a-InGaZnO₄ obtained at a quenching rate of 3 K ps⁻¹, Zn atom (bonded to 4 O; 3.82 Å from the defect) at an O vacancy holding two H (charge 0; as two H on metals; the missing O was bonded to 1 In, 1 Ga and 2 Zn; nearest metals Ga at 1.9 Å, Zn at 2.2 Å, In at 2.4 Å, Zn at 2.5 Å and Ga at 3.5 Å) | HSE06 on r2SCAN geometries (remark: such values missed their lab check; a learned potential made the glass; the sign means little, as η is near 1) | C_Q(⁶⁷Zn) 32.3 MHz
a-InZnO (In:Zn = 1:2), Zn atom (bonded to 4 O; 3.87 Å from the defect) at an O vacancy (charge +2; the missing O was bonded to 3 In and 2 Zn; nearest metals Zn at 2.2 Å, In at 2.4 Å, In at 2.4 Å, Zn at 2.4 Å and In at 2.6 Å) | HSE06 on r2SCAN geometries (remark: such values missed their lab check; a learned potential made the glass) | C_Q(⁶⁷Zn) 31.6 MHz